Compound  Symmetry  Theory  D(E) averaged from about 0.2 eV below to about 0.2 eV above E$_{F}$ [states/eV per atom]
TiCu$_{8}$  I4/mmm, no. 139  r²SCAN+D3(BJ)-ATM  0.665